Relaxed structures from a DFT study of Si at the Σ9 (221)[1-10] symmetric tilt grain boundary in bcc W

They can include metastable forms and reference structures, such as a clean host or a free molecule. Learned potentials proposed many of the starting structures, and made any amorphous part.

A slab (SiW148), relaxed in r2SCAN with the first 21 atoms held:
149
Lattice="11.2041 -6.7224 0 2.2408 6.7224 0 0 0 38.45" pbc="T T F"
W 12.135 0.045 17.846
W 3.333 0.087 17.829
W 10.001 1.436 18.449
W 5.567 1.406 18.485
W 1.035 1.242 18.561
W 9.951 -3.811 18.805
W 7.915 3.011 18.934
W 3.298 2.985 18.987
W 7.59 -1.7 19.504
W 4.804 -1.333 19.755
W 4.493 5.34 19.76
W 1.932 5.364 19.775
W 10.347 -1.648 20.003
W 5.712 3.011 20.547
W 1.056 2.975 20.565
W 7.99 -3.815 20.746
W 3.447 1.26 20.946
W 10.169 -5.329 21.072
W 7.964 1.414 21.062
W 1.169 0.076 21.694
W 5.792 0.073 21.661
W 1.036 0.881 6.504
W 5.516 0.884 6.501
W 10.002 0.884 6.494
W 10.002 -4.416 6.941
W 3.276 2.309 6.943
W 7.758 2.307 6.937
W 7.758 -2.925 7.417
W 12.241 -2.927 7.423
W 5.514 3.797 7.422
W 5.514 -1.459 7.867
W 10 -1.458 7.864
W 3.274 5.261 7.872
W 3.275 0.007 8.295
W 7.758 0.008 8.29
W 12.24 0.005 8.293
W 1.035 1.517 8.916
W 5.513 1.52 8.913
W 9.998 1.518 8.907
W 10.001 -3.722 9.435
W 3.275 3 9.441
W 7.757 3.002 9.432
W 7.759 -2.221 9.946
W 12.24 -2.225 9.96
W 5.513 4.502 9.957
W 5.514 -0.733 10.476
W 10.003 -0.737 10.473
W 3.276 5.986 10.486
W 10.001 -5.958 11.014
W 3.272 0.768 11.024
W 7.757 0.769 11.007
W 7.761 -4.46 11.562
W 1.038 2.26 11.58
W 5.514 2.267 11.574
W 5.514 -2.958 12.08
W 10.003 -2.968 12.087
W 3.275 3.757 12.104
W 3.272 -1.465 12.612
W 7.761 -1.462 12.592
W 12.242 -1.474 12.616
W 5.513 0.031 13.131
W 10.004 0.022 13.124
W 1.032 0.018 13.15
W 10.004 -5.216 13.664
W 3.273 1.513 13.682
W 7.755 1.525 13.653
W 7.76 -3.716 14.171
W 1.037 3.003 14.216
W 5.517 3.02 14.21
W 5.52 -2.214 14.691
W 10 -2.23 14.713
W 3.275 4.488 14.733
W 12.229 -0.764 15.246
W 3.275 -0.743 15.237
W 7.764 -0.724 15.194
W 9.994 0.774 15.737
W 1.032 0.766 15.789
W 5.522 0.804 15.758
W 10.006 -4.492 16.255
W 3.277 2.276 16.312
W 7.761 2.277 16.271
W 7.767 -2.974 16.823
W 12.218 -2.994 16.982
W 5.532 3.773 16.986
W 5.568 -1.461 17.241
W 9.941 -1.487 17.325
W 3.254 5.228 17.32
W 7.78 0.114 17.778
W 10.209 0.098 21.805
W 3.484 -1.485 22.209
W 8.004 -1.487 22.209
W 12.387 -1.496 22.284
W 3.456 3.745 22.503
W 5.732 -2.974 22.58
W 10.187 -2.993 22.707
W 1.234 2.256 23.239
W 5.703 2.262 23.204
W 7.955 -4.476 23.314
W 3.476 0.781 23.724
W 10.205 -5.952 23.809
W 7.951 0.782 23.776
W 5.721 -0.747 24.268
W 10.191 -0.74 24.349
W 3.473 5.962 24.287
W 7.957 -2.216 24.822
W 12.432 -2.238 24.829
W 5.713 4.487 24.774
W 3.47 3.004 25.296
W 7.954 3.01 25.316
W 10.199 -3.715 25.367
W 5.711 1.517 25.834
W 1.236 1.515 25.862
W 10.195 1.515 25.892
W 3.475 0.02 26.361
W 7.952 0.016 26.396
W 12.436 0.018 26.413
W 5.712 -1.472 26.887
W 3.472 5.242 26.888
W 10.196 -1.489 26.967
W 5.709 3.757 27.404
W 7.956 -2.983 27.489
W 12.437 -2.988 27.478
W 10.196 -4.482 28.016
W 3.471 2.244 27.969
W 7.953 2.247 27.98
W 1.249 0.755 28.522
W 5.715 0.751 28.497
W 10.173 0.749 28.56
W 3.478 -0.728 29.018
W 7.944 -0.749 29.053
W 12.436 -0.743 29.056
W 5.715 -2.225 29.532
W 3.466 4.502 29.54
W 10.202 -2.273 29.686
W 5.706 3.037 29.961
W 1.249 2.988 30.141
W 7.947 -3.726 30.153
W 10.204 -5.211 30.559
W 3.507 1.507 30.665
W 7.915 1.535 30.659
W 1.235 0.04 31.049
W 5.723 0.025 31.111
W 10.188 0.059 31.052
W 3.458 -1.478 31.528
W 7.946 -1.404 31.512
W 12.469 -1.405 31.519
W 5.708 -2.876 31.967
W 3.468 3.84 31.975
Si 5.719 2.341 32.386

A slab (SiW147), relaxed in r2SCAN with the first 21 atoms held:
148
Lattice="11.2041 -6.7224 0 2.2408 6.7224 0 0 0 38.45" pbc="T T F"
W 12.135 0.045 17.846
W 3.333 0.087 17.829
W 10.001 1.436 18.449
W 5.567 1.406 18.485
W 1.035 1.242 18.561
W 9.951 -3.811 18.805
W 7.915 3.011 18.934
W 3.298 2.985 18.987
W 7.59 -1.7 19.504
W 4.804 -1.333 19.755
W 4.493 5.34 19.76
W 1.932 5.364 19.775
W 10.347 -1.648 20.003
W 5.712 3.011 20.547
W 1.056 2.975 20.565
W 7.99 -3.815 20.746
W 3.447 1.26 20.946
W 10.169 -5.329 21.072
W 7.964 1.414 21.062
W 1.169 0.076 21.694
W 5.792 0.073 21.661
W 1.058 0.892 6.507
W 5.493 0.888 6.504
Si 10.002 0.933 6.559
W 10.053 -4.426 6.955
W 3.278 2.329 6.952
W 7.71 2.296 6.956
W 7.762 -2.989 7.408
W 12.24 -2.925 7.424
W 5.521 3.801 7.416
W 9.997 -1.463 7.846
W 5.53 -1.459 7.862
W 3.269 5.267 7.871
W 3.279 -0.01 8.302
W 7.79 0 8.272
W 12.206 0.014 8.28
W 1.042 1.52 8.917
W 5.512 1.517 8.914
W 10 1.536 9.003
W 10.013 -3.728 9.444
W 3.279 3.005 9.447
W 7.743 2.998 9.435
W 7.762 -2.223 9.934
W 12.234 -2.227 9.957
W 5.52 4.5 9.955
W 5.523 -0.738 10.464
W 10.002 -0.746 10.473
W 3.27 5.988 10.48
W 10.008 -5.966 11.013
W 3.275 0.763 11.024
W 7.753 0.76 11.003
W 7.76 -4.459 11.559
W 1.038 2.26 11.58
W 5.514 2.264 11.575
W 5.516 -2.96 12.079
W 10.003 -2.968 12.084
W 3.277 3.757 12.101
W 3.273 -1.464 12.611
W 7.762 -1.468 12.59
W 12.243 -1.477 12.62
W 1.035 0.018 13.148
W 5.514 0.03 13.128
W 10.004 0.02 13.121
W 10.002 -5.216 13.663
W 3.273 1.513 13.681
W 7.758 1.526 13.651
W 7.761 -3.714 14.18
W 1.039 3.002 14.215
W 5.518 3.019 14.209
W 5.52 -2.213 14.692
W 10.001 -2.231 14.716
W 3.276 4.488 14.733
W 12.23 -0.764 15.244
W 3.276 -0.743 15.236
W 7.764 -0.723 15.194
W 9.994 0.774 15.739
W 1.032 0.765 15.788
W 5.523 0.804 15.756
W 10.009 -4.493 16.256
W 3.278 2.276 16.312
W 7.76 2.277 16.272
W 7.768 -2.976 16.821
W 12.22 -2.996 16.984
W 5.531 3.772 16.984
W 5.568 -1.462 17.241
W 9.942 -1.488 17.324
W 3.255 5.228 17.319
W 7.78 0.113 17.776
W 10.209 0.098 21.805
W 3.485 -1.485 22.211
W 8.002 -1.487 22.207
W 12.389 -1.497 22.283
W 3.458 3.743 22.512
W 5.73 -2.976 22.587
W 10.187 -2.992 22.703
W 1.236 2.255 23.237
W 5.703 2.262 23.205
W 7.953 -4.476 23.312
W 3.476 0.779 23.727
W 10.206 -5.951 23.806
W 7.95 0.782 23.776
W 5.72 -0.745 24.271
W 10.19 -0.74 24.346
W 3.474 5.962 24.287
W 7.957 -2.214 24.819
W 12.432 -2.238 24.827
W 5.713 4.486 24.782
W 3.473 3.007 25.296
W 7.95 3.012 25.315
W 10.199 -3.714 25.361
W 5.712 1.521 25.838
W 1.238 1.516 25.859
W 10.193 1.518 25.89
W 3.475 0.019 26.358
W 7.949 0.02 26.392
W 12.439 0.018 26.404
W 5.709 -1.474 26.886
W 3.474 5.239 26.888
W 10.197 -1.488 26.962
W 5.71 3.748 27.44
W 7.953 -2.98 27.482
W 12.438 -2.983 27.474
W 10.195 -4.475 28.005
W 3.478 2.247 27.972
W 7.947 2.25 27.983
W 10.184 0.749 28.546
W 1.238 0.756 28.505
W 5.715 0.76 28.502
W 3.472 -0.734 29.019
W 7.948 -0.745 29.041
W 12.44 -0.738 29.047
W 5.702 -2.218 29.545
W 3.479 4.5 29.547
W 10.199 -2.258 29.691
W 7.958 -3.717 30.136
W 1.235 2.996 30.126
W 5.704 2.987 30.152
W 10.195 -5.201 30.551
W 3.477 1.53 30.597
W 7.95 1.544 30.596
W 1.218 0.058 31.037
W 5.722 0.055 31.036
W 10.195 0.067 31.041
W 3.463 -1.411 31.512
W 7.915 -1.396 31.494
W 12.49 -1.409 31.505
W 5.709 -2.862 31.947
W 3.469 3.865 31.957

A slab (SiW147), relaxed in r2SCAN with the first 21 atoms held:
148
Lattice="11.2041 -6.7224 0 2.2408 6.7224 0 0 0 38.45" pbc="T T F"
W 12.135 0.045 17.846
W 3.333 0.087 17.829
W 10.001 1.436 18.449
W 5.567 1.406 18.485
W 1.035 1.242 18.561
W 9.951 -3.811 18.805
W 7.915 3.011 18.934
W 3.298 2.985 18.987
W 7.59 -1.7 19.504
W 4.804 -1.333 19.755
W 4.493 5.34 19.76
W 1.932 5.364 19.775
W 10.347 -1.648 20.003
W 5.712 3.011 20.547
W 1.056 2.975 20.565
W 7.99 -3.815 20.746
W 3.447 1.26 20.946
W 10.169 -5.329 21.072
W 7.964 1.414 21.062
W 1.169 0.076 21.694
W 5.792 0.073 21.661
W 1.036 0.881 6.505
W 5.516 0.884 6.501
W 10.002 0.883 6.495
W 10.002 -4.416 6.941
W 3.276 2.309 6.943
W 7.758 2.307 6.937
W 7.758 -2.925 7.417
W 12.241 -2.926 7.423
W 5.514 3.797 7.422
W 5.514 -1.459 7.867
W 10 -1.458 7.864
W 3.274 5.261 7.872
W 3.275 0.007 8.295
W 7.758 0.008 8.29
W 12.24 0.005 8.294
W 1.035 1.517 8.916
W 5.514 1.52 8.913
W 9.998 1.518 8.907
W 10.001 -3.722 9.436
W 3.275 3 9.441
W 7.757 3.002 9.432
W 7.759 -2.221 9.947
W 12.24 -2.225 9.96
W 5.513 4.502 9.958
W 5.514 -0.733 10.476
W 10.003 -0.737 10.473
W 3.276 5.986 10.486
W 10.001 -5.958 11.014
W 3.272 0.768 11.024
W 7.757 0.769 11.008
W 7.761 -4.46 11.562
W 1.038 2.26 11.58
W 5.514 2.267 11.574
W 5.514 -2.957 12.08
W 10.003 -2.968 12.087
W 3.275 3.757 12.104
W 3.272 -1.465 12.612
W 7.761 -1.462 12.592
W 12.242 -1.474 12.616
W 5.513 0.031 13.131
W 10.004 0.022 13.124
W 1.032 0.018 13.15
W 10.004 -5.216 13.664
W 3.273 1.513 13.682
W 7.755 1.525 13.653
W 7.76 -3.716 14.172
W 1.037 3.003 14.216
W 5.517 3.02 14.21
W 5.52 -2.214 14.691
W 10 -2.23 14.713
W 3.275 4.488 14.733
W 12.229 -0.764 15.246
W 3.275 -0.743 15.237
W 7.763 -0.725 15.194
W 9.994 0.774 15.737
W 1.032 0.766 15.789
W 5.522 0.804 15.758
W 10.006 -4.492 16.255
W 3.277 2.277 16.312
W 7.761 2.277 16.271
W 7.767 -2.975 16.823
W 12.218 -2.994 16.982
W 5.531 3.773 16.986
W 5.568 -1.461 17.241
W 9.941 -1.487 17.325
W 3.254 5.229 17.321
W 7.78 0.114 17.778
W 10.21 0.098 21.806
W 3.483 -1.484 22.209
W 8.004 -1.485 22.207
W 12.389 -1.496 22.284
W 3.457 3.744 22.51
W 5.731 -2.974 22.585
W 10.188 -2.991 22.706
W 1.235 2.257 23.239
W 5.702 2.266 23.201
W 7.954 -4.474 23.313
W 3.478 0.782 23.729
W 10.205 -5.95 23.81
W 7.95 0.784 23.776
W 5.719 -0.743 24.265
W 10.194 -0.739 24.348
W 3.473 5.963 24.289
W 7.96 -2.213 24.818
W 12.434 -2.236 24.83
W 5.71 4.483 24.782
W 3.472 3.006 25.301
W 7.951 3.014 25.319
W 10.2 -3.711 25.366
W 5.713 1.518 25.844
W 1.236 1.517 25.862
W 10.194 1.522 25.892
W 3.47 0.021 26.352
W 7.956 0.02 26.379
W 12.44 0.02 26.411
W 5.71 -1.471 26.87
W 3.478 5.24 26.897
W 10.194 -1.48 26.969
W 5.71 3.749 27.435
W 7.955 -2.979 27.487
W 12.438 -2.984 27.482
W 10.196 -4.469 28.015
W 3.477 2.241 27.979
W 7.947 2.254 27.988
W 1.241 0.758 28.509
W 5.711 0.764 28.462
W 10.184 0.761 28.55
W 3.489 -0.742 29.002
W 7.926 -0.715 29.015
W 12.441 -0.734 29.048
W 5.711 -2.206 29.517
W 3.48 4.49 29.55
W 10.178 -2.239 29.705
W 7.954 -3.703 30.139
W 5.711 2.948 30.145
W 1.239 3.006 30.129
W 10.192 -5.182 30.563
W 3.495 1.51 30.609
W 7.939 1.52 30.625
W 1.221 0.064 31.027
W 10.206 0.084 31.044
Si 5.689 0.061 31.111
W 3.45 -1.411 31.47
W 12.496 -1.405 31.505
W 7.924 -1.33 31.469
W 5.726 -2.738 31.907
W 3.477 3.86 31.958
